Calculated properties

## TiSi2 [P3_212], substitutional lithium on the silicon site (Li_Si), 1 out of 18
PET-OMat-S (machine-learned potential) results
substitution energy E_sub: 1.21 eV

## PdSnS4 [C2/m], Br substituting for S (next to 1 Pd and 2 Sn), 1 in 36
HSE06+D3(BJ) results
remark: doubtful
calculated widest DOS gap near the Fermi level E_F: 1.032 eV

## Co2AgAl4 [R-3m], (11-20) slab, slab thickness = 4.2 Å
DFT (PBEsol) results
surface formation energy: 1.69 J/m2

## Y3PtAl3Ge2 [P-62m], neutral aluminum-on-germanium antisite defect (Al_Ge), supercell of 27 atoms
r2SCAN meta-GGA results
electronic density of states near the Fermi level (within about 0.4 eV): 0.358 states/eV per atom

## Sc8P3S4 [C2/m], As substituting for P (site 2 of 2), 1 in 6
HSE06 hybrid DFT results
electronic density of states near the Fermi level (within about 0.4 eV): 0.322 states/eV per atom

## LaScV2O8 [I-4m2]
HSE06 hybrid DFT results
V/N: 13.4 Å^3/atom

## Rh5Cu [P4/mmm], (110) slab, slab thickness = 5.7 Å
HSE06 hybrid DFT results
electronic density of states near the Fermi level (within about 0.2 eV): 0.981 states/eV per atom

## BaIr2As2 [I4/mmm], (100) slab, slab thickness = 6.1 Å
HSE06 hybrid DFT results
electronic density of states near the Fermi level (within about 0.2 eV): 0.285 states/eV per atom

## KRb2Ag3O6 [P2/m]
r2SCAN meta-GGA results
electron effective mass m*: 0.79 m₀

## L10 NiPt [P4/mmm], Cu substituting for Ni, 1 in 16
DFT (PBEsol) results
unit-cell parameter a: 2.684 Å
lattice parameter c: 3.572 Å
average distance from the dopant site to its 12 nearest neighbors: 2.641 Å
ΔV/V (per-atom volumes): 0.189 %

## RuNi2Cu [P-6m2], neutral vacancy on the ruthenium sublattice (V_Ru), supercell of 36 atoms
HSE06 hybrid DFT results
electronic density of states near the Fermi level (within about 0.4 eV): 0.645 states/eV per atom

## CrMo3C2N2 [P3m1], (11-20) slab, slab thickness = 7.0 Å
DFT-LDA results
remark: doubtful
work function Φ: 4.55 eV

## B3P2N [Cmcm]
PET-OMat-S (machine-learned potential) results
remark: doubtful: it includes the strain energy of another functional's geometry
heat of formation: -0.29 eV/atom

## Ca2RuAgO6 [R3]
vdW-DF-cx results
highest spin moment of any atom: 0.861 μ_B

## CaSc2Zn9 [C2/m], neutral zinc-on-scandium antisite defect (Zn_Sc), 36-atom supercell, elemental reference states
SevenNet-0 (machine-learned potential) results
defect formation enthalpy ΔH_f: 0.91 eV

## Y2IrNi [Amm2], (010) slab, slab thickness = 5.8 Å
HSE12s results
calculated E_g: 0.00 eV

## Ca3CuIn3Si2 [P31m]
DFT (PBEsol) results
electronic density of states near the Fermi level (within about 0.4 eV): 0.277 states/eV per atom

## Ca2RhPdN [P4/mmm], neutral calcium-on-palladium antisite defect (Ca_Pd), supercell of 40 atoms
HSE06 hybrid DFT results
remark: doubtful: the average over energy may be far from the value at the Fermi level itself, and can even change the other way
electronic density of states near the Fermi level (within about 0.4 eV): 0.315 states/eV per atom

## Pb4MgTe3Se2 [I4mm]
r2SCAN meta-GGA results
V/N: 31.7 Å^3/atom

## ordered Mg0.8Zn0.2Se [R3m], (11-20) slab, slab thickness = 6.2 Å
DFT (PBEsol) results
surface formation energy: 0.50 J/m2

## H3CdSI3 [P1]
rVV10 results
remark: doubtful
m_h* (harmonic average over directions): 1.016 m₀

## SrCd2Ge2 [I4/mmm], (100) slab, slab thickness = 4.5 Å
HSE06 hybrid DFT results
calculated E_g: 0.00 eV

## BaSr4Ca8 [C2/m], (001) surface, 16.4 Å film
r2SCAN meta-GGA results
surface formation energy: 0.49 J/m2

## MnFeB2 [Amm2], (010) surface, 8.7 Å film
HSE06 hybrid DFT results
electronic density of states near the Fermi level (within about 0.2 eV): 0.277 states/eV per atom
spin polarisation near the Fermi level: 8.98 %
highest spin moment of any atom: 3.694 μ_B